{"formula": "KCrO2", "sg": "C2/m", "case": "-1% biaxial strain in the (100) plane", "xc": "PET-OMat-S (machine-learned potential)", "strain energy per atom [meV per atom]": 1.721, "average in-plane stress (tensile positive) [GPa]": -2.199}